Calculated properties

Crystal  System  Method  Remark  Result
amorphous gallium zinc oxide (1:1 Ga:Zn) with one O replaced by N  charge -1, as a nitride ion, with N bonded to Ga at 1.85 Å, Ga at 1.89 Å, Zn at 1.93 Å, Zn at 2.22 Å  DFT-r2SCAN  a learned potential made the glass  highest defect-mode frequency in the harmonic, fixed-host approximation 735 1/cm; atoms-in-molecules (AIM) charge on that nitrogen atom -1.59 e
a-Si3N4 with 4.3 NH2/nm² and 4.3 NH/nm²  tris(acetylacetonato)ruthenium adsorbed on a full inhibitor layer of acetic acid (bound by AcOH + NH2* → C2H3O2* + NH3; 4.3 per nm²), 1.16 nm² supercell  transition-state theory on r²SCAN+rVV10  not checked against measurements; crowded by its periodic images; one patch of a glass that a learned potential made; the slab has a lower form; with estimated vibrations  E_a(molecular desorption, 250 °C) in the Arrhenius rate law 0.86 eV; log10 of the attempt frequency for molecular desorption in s⁻¹ at 250 °C 19.3; log10 of the molecular desorption rate constant in s⁻¹ at 150 °C 9.0; log10 of the molecular desorption rate constant in s⁻¹ at 250 °C 11.0; log10 of the molecular desorption rate constant in s⁻¹ at 350 °C 12.3
P63mc GaN containing 2.7×10²¹ cm⁻³ of Te_N substitutional defects (6.25% of N sites)  neutral dopants on a regular lattice, r2SCAN cell of the dopant-free crystal, SOC off  TASK on r²SCAN geometries  not checked against measurements; its carriers are neither clearly free nor bound; the valence band edge is ill-defined  mean energy of the Te p level in the valence band (above the valence band edge) -0.19 eV; bottom of the Te p level in the valence band (above the valence band edge) -0.37 eV; top of the Te p level in the valence band (above the valence band edge) 0.01 eV; filling of the Te p level in the valence band 100 %; share on Te of the Te p level in the valence band 31 %
HCl-modified GaN(0001) (5.7 HCl adsorbed per nm², top Ga initially 75% OH-capped and 25% H2O-capped)  1.05 nm² surface cell  r²SCAN+rVV10  a rebuilt layer, which a real surface needn't reach; the polar slab has an unscreened field; the starting surface has a lower form  vacuum level shift relative to the unmodified surface, referenced to the electrostatic potential deep in the slab 0.72 eV
gas-phase dissociative ionization e⁻ + RhCp(chd) → Rh(chd) + Cp⁺ + 2 e⁻  chd: 1,3-cyclohexadiene  r²SCAN-D4//ωB97X-D3(BJ)  not checked against measurements  thermochemical onset at 0 K 12.71 eV
amorphous Si2N2O  reaction Si-O + H2 → Si-H + H-O of one molecule with one Si-O bond, at one 1.65 Å bond picked as typical, with the attacked Si bonded to 1 O and 3 N, and the leaving O to 2 Si at an angle of 115° to the bond, with the molecule beside it, before it reacts  r²SCAN+rVV10  a learned potential made the glass  QTAIM charge of the attacked Si center 3.13 e; atoms-in-molecules (AIM) net charge of the leaving oxygen -1.65 e; QTAIM charge of the molecule's attacking H atom 0.01 e; AIM charge on the hydrogen atom being transferred -0.02 e
Cu(111) with subsurface interstitial H  2.0 H nm⁻², minimum-energy site for 2.15 Å ≤ depth ≤ 4.3 Å  rev-vdW-DF2  this method missed its lab check on pure metals  absorption energy per H atom with respect to H2 gas (negative when exothermic) 0.50 eV; energy with respect to surface-adsorbed H 0.71 eV
non-crystalline Ga-Zn oxide of metal composition Ga:Zn = 2:1  Ga atom (bonded to 4 O; 3.52 Å from the defect) at interstitial H (charge +1; as a hydroxyl; nearest metals Ga at 2.4 Å, Zn at 2.5 Å, Ga at 2.7 Å, Ga at 2.8 Å and Zn at 2.8 Å)  LAK on r²SCAN geometries  such values missed their lab check; a learned potential made the glass  ⁷¹Ga quadrupolar coupling constant C_Q 22.4 MHz
InGaZnO4 in a low-density amorphous state at 5.53 g/cm³  Zn atom (with a share of the trapped electrons; neighbours O at 1.99, 2.02 and 2.15 Å; nearest metal Ga at 2.44 Å; 2.67 Å from the defect) at an O vacancy holding one H (charge -1; as H on metal; the missing O was bonded to 2 In and 1 Zn; nearest metals In at 2.0 Å, In at 2.1 Å, Zn at 2.7 Å, Zn at 3.5 Å and In at 3.6 Å)  LAK on r²SCAN geometries  such values missed their lab check; a learned potential made the glass; it may ionize in a larger cell; metals trap two of the electrons, and in HSE06 such forms are almost never as stable as charge +1  ⁶⁷Zn quadrupolar coupling constant C_Q 38.6 MHz; asymmetry parameter of the nuclear quadrupole interaction 0.14
gas-phase reaction GaF3(NHMe2) → GaF3 + HNMe2  -  a collision-limit estimate on r²SCAN-D4//PBE0-D3(BJ)  not checked against measurements  upper bound on log10(k∞/s⁻¹) at 200 °C -1.7; upper bound on log10(k∞/s⁻¹) at 300 °C 1.8; upper bound on log10(k∞/s⁻¹) at 400 °C 4.2
organosilicate glass (SiCOH) with two methyl groups to three Si (modelled as Si27C18O45H54)  reaction Si-O + CH3OH → Si-OCH3 + H-O of one molecule with one Si-O bond, at one 1.62 Å bond picked as typical, with the attacked Si bonded to 3 O and 1 C, and the leaving O to 2 Si at an angle of 150° to the bond  PBE0-D3(BJ) on r²SCAN+rVV10 geometries  barely checked against measurements; the glass is a bond-switching model; probably about 0.2 eV too low, to judge by coupled cluster on molecules  transition state energy E_TS (referenced to the free gas and pristine glass) 1.36 eV; energy barrier relative to the most stable pre-reaction complex at the bond 1.73 eV
RuCpEt(CO)2 adsorbed on Ru(0001), with a full layer of H in fcc hollows  not dissociated, surface concentration 0.99E14 cm-2  r²SCAN+rVV10  -  distortion energy of the surface on adsorption 0.01 eV; adsorbate contribution to the deformation energy 0.01 eV; adsorbate-slab interaction energy, excluding deformation energies -0.71 eV; nonlocal dispersion contribution to the adsorption energy -0.59 eV